First-principles data

According to DFT (r2SCAN), rhombohedral ScF$_{3}$ (space group R$\bar{3}$c) has an electrons per atom (filled shells, Sc 3d) of 1.0, a band centre from the valence band top (filled shells, Sc 3d) of -1.97 eV, an electrons per atom (filled shells, F 2p) of 5.6 and a band centre from the valence band top (filled shells, F 2p) of -1.22 eV.